First-principles data

HSE06 run on orthorhombic intermetallic La₂Rh₄Zn₅In (space group Cmmm) finished: density of states within about 0.4 eV of the Fermi level = 0.402 states/eV per atom